Formula & Space group & Theory & Result \\
\hline
Y₂CoNi₂ & Immm & r2SCAN + SOC & magnetocrystalline anisotropy constant 0.057 MJ/m³; anisotropy energy E_ani 0.032 meV per magnetic atom \\
PuSbI₆ & C2 & r2SCAN+rVV10 & hull distance 13 meV/atom \\
CaPt₂GaAl & I4̄m2 & r2SCAN & platinum electric field gradient (Vzz) -17.6 ×10²¹ V/m²; asymmetry parameter η of the Pt EFG tensor 0.08 \\
Mg₄Ir₂Au & I4/mmm & r2SCAN & magnitude of CQ(Ir) 581 MHz; position of the highest-frequency peak in the iridium NQR spectrum 291 MHz; gold electric field gradient (Vzz) 40.7 ×10²¹ V/m²; asymmetry parameter η of the Au EFG tensor 0.00; magnitude of CQ(Au) 539 MHz; position of the highest-frequency peak in the gold NQR spectrum 269 MHz \\